When SiSiSi* → Si2* + Si* on Ru(10-15) is calculated with harmonic transition-state theory on optB88-vdW//rev-vdW-DF2 (remark: the same calculation in rev-vdW-DF2 missed its lab check on barriers; an adsorbate's atoms are at most weakly bonded to each other; the barrier may be too low, as DFT didn't follow the whole path), the log₁₀ of the forward rate constant kf (s⁻¹) at 200 °C is 3.1, the log₁₀ of the forward rate constant kf (s⁻¹) at 300 °C is 4.8, the log₁₀ of the forward rate constant kf (s⁻¹) at 400 °C is 5.9 and the log10 of the reverse rate coefficient in s⁻¹ per surface site at 300 °C, for unit coverages of the reacting species is 2.8.